DFT results

Sr3Ni2O6 (space group I4/mmm) | r²SCAN | maximum magnetic moment on an individual atom 0.84 μ_B | J_s 0.00 T | absolute value of the spin polarization at E_F 0.00 % | min(E_non-FM) − E_FM -5 meV per magnetic atom
CuAu2TaTe4 (space group P-42m), temperature: 600, bands: hse06, carriers: electrons, doping: 19 | AMSET without the carriers' screening of phonons (r2SCAN's bands fitted to HSE06's, with spin-orbit coupling) | n-type carrier mobility at 600 K computed with AMSET 21 cm2/V·s | electron mobility μ_e at 600 K along the second-highest-mobility axis (AMSET) 19 cm2/V·s | relative contribution of polar optical phonons to electron scattering in the pure crystal at 600 K 87 % | polar optical phonon scattering rate of electrons in the pure crystal at 600 K 51.8 per ps | μ_n from AMSET at 600 K and 10¹⁹ electrons/cm³ 15 cm2/V·s | σ (AMSET, n_e = 10¹⁹ cm⁻³, T = 600 K) 24 S/cm